We ran HISS on CoV₄Se₈ (No. 12) (keeping the Ti₄CoSe₈ lattice) and found that its calculated bandgap energy is 0.0 eV.
We ran TM on Mg6TiSe8 (Fm-3m) and found that its volume is 21 Å3/atom.
When VNi2Ge (P21/m) is calculated with SevenNet-l3i5 (machine-learned potential) (remark: without LO-TO splitting), the highest Γ-point phonon frequency is 279 1/cm.
We ran PBEsol on Fe₅Si (No. 123) (remark: doubtful: it relaxed to a cell whose proportions differ from the given one's by over 8%) and found that its enthalpy of formation is -0.2 eV per atom.
We ran r2SCAN on GaCo₄Mg₃ (No. 123) (keeping the Mg₃Rh₄Ga lattice) (remark: doubtful) and found that its C11 is -11.05 GPa, its C12 is 4.04 GPa, its C13 is 42.39 GPa, its C33 is 125.1 GPa and its C44 is 79.62 GPa.
We ran PET-OMat-S (machine-learned potential) on Ga₂MgAg₂Y₂ (No. 2) (P1̄ ordering) and found that its volume is 21 Å3/atom.
When C₇H₄NiO₂S₇ (No. 15) is calculated with r²SCAN+D3(BJ), the hole effective mass (harmonic mean over directions) is 3.966 m_e.
We ran PBEsol on Sn₃Ga₂Mg₂ (No. 2) (keeping the In₂Ga₂Sn₃ lattice) and found that its mean density of states in a window of roughly ±0.2 eV centred on E_F is 0.427 states/eV per atom.